Simulation summary

| Compound | System | Method | Remark | Quadrupole coupling C_Q of ¹¹⁵In [MHz] | Field-gradient asymmetry η |
|---|---|---|---|---|---|
| non-crystalline InGaZnO4 | In atom (bonded to 5 O; to 6 O without the defect; 2.35 Å from the defect) at an O vacancy (charge 0; the missing O was bonded to 2 In, 1 Ga and 1 Zn; nearest metals In at 2.1 Å, Zn at 2.2 Å, In at 2.3 Å, Ga at 2.4 Å and Zn at 3.3 Å) | DFT-r2SCAN | such values missed their lab check, which had only other elements; a learned potential made the glass | 186 | 0.50 |